- Mo₂W(10-10) (P-3m1, trigonal), 11.5 Å thin film: DFT (r2SCAN) (remark: doubtful: it includes the strain energy of another functional's geometry) surface formation energy 3.25 J/m²
- IrNiSi₂(100) (Pmn2₁, orthorhombic), 6.9 Å thin film: DFT (LDA) (remark: doubtful: it includes the strain energy of another functional's geometry) surface formation energy 2.35 J/m²
- TiNbO4 (Cmmm), (100) surface, 9.9 Å film: DFT-PBEsol (remark: doubtful: it includes the strain energy of another functional's geometry) surface formation energy 1.02 J/m²
- high-pressure rhombohedral KO₃Cl(11-20), 8.6 Å thin film: DFT-PBEsol surface formation energy 0.13 J/m²
- SnZrO₄(001) (I4₁/amd, tetragonal), 5.2 Å thin film: MACE-MPA-0+D3(BJ) (machine-learned potential) surface formation energy 1.80 J/m²
- monoclinic Ag₂CO₃(001), 14.8 Å thin film: SevenNet-l3i5+D3(BJ) (machine-learned potential) surface formation energy 0.58 J/m²
- beta-Si₃N₄(0001), 4.4 Å thin film: SCAN (remark: doubtful: it includes the strain energy of another functional's geometry) surface formation energy 3.19 J/m² [lab value: Si3N4 (phase not stated): mean surface energy = 1.8 J/m² (powder, clean, not oxidised)]
- CsCl-type AlIr(110), 8.5 Å thin film: DFT-PBE (remark: doubtful: it includes the strain energy of another functional's geometry) surface formation energy 1.85 J/m²